Simulation summary

1. ZnMg₅Sb₄ (P3m1, No. 156), temperature: 300, bands: hse06: Boltzmann transport at a constant relaxation time (r2SCAN's bands fitted to HSE06's, with spin-orbit coupling) Seebeck coefficient α (no doping, 300 K) -200 μV K⁻¹
2. BiLa₂O₂ (Ibam, No. 72), temperature: 300, bands: hse06: Boltzmann transport at a constant relaxation time (r2SCAN's bands fitted to HSE06's, with spin-orbit coupling) Seebeck coefficient α (no doping, 300 K) 145 μV K⁻¹
3. Li2LaScCd2Sb4 (P-3m1), temperature: 300, bands: hse06: Boltzmann transport at a constant relaxation time (r2SCAN's bands fitted to HSE06's, with spin-orbit coupling) Seebeck coefficient α (no doping, 300 K) 25 μV K⁻¹
4. Ra3PbO (P63/mmc), temperature: 300: a constant relaxation time in r2SCAN with spin-orbit coupling Seebeck coefficient α (no doping, 300 K) 73 μV K⁻¹
5. Hf₂TeSe₂S (P2/m, No. 10), temperature: 300, bands: hse06: Boltzmann transport at a constant relaxation time (r2SCAN's bands fitted to HSE06's, with spin-orbit coupling) Seebeck coefficient α (no doping, 300 K) 234 μV K⁻¹
6. Sn₃Ge (I4̄2d, No. 122), temperature: 300, bands: hse06: Boltzmann transport at a constant relaxation time (r2SCAN's bands fitted to HSE06's, with spin-orbit coupling) Seebeck coefficient α (no doping, 300 K) -80 μV K⁻¹